Calculated properties

MgRhTe (F-43m) was studied in r2SCAN, where its N_4d(EF) of Rh in states/(eV·Rh atom) equals 0.75, its N_5s(EF) of Te in states/(eV·Te atom) equals 0.050 and its N_5p(EF) of Te in states/(eV·Te atom) equals 0.47.

BaPt₂Zn₃ (C2/m) was studied in r2SCAN, where its N_5d(EF) of Ba in states/(eV·Ba atom) equals 0.51, its N_5d(EF) of Pt in states/(eV·Pt atom) equals 0.20 and its N_3d(EF) of Zn in states/(eV·Zn atom) equals 0.007.

Within r2SCAN+U, TlNp₂Br₈ (P1̄) is found to have a N_6s(EF) of Tl in states/(eV·Tl atom) of 0.004, a N_6p(EF) of Tl in states/(eV·Tl atom) of 0.004, a N_6d(EF) of Np in states/(eV·Np atom) of 0.020, a N_5f(EF) of Np in states/(eV·Np atom) of 1.40 and a N_4p(EF) of Br in states/(eV·Br atom) of 0.071.

Y₃Pd₂Ga₄ (C2/m) was studied in r2SCAN, where its N_4d(EF) of Y in states/(eV·Y atom) equals 0.39, its N_4d(EF) of Pd in states/(eV·Pd atom) equals 0.11, its N_4s(EF) of Ga in states/(eV·Ga atom) equals 0.014 and its N_4p(EF) of Ga in states/(eV·Ga atom) equals 0.23.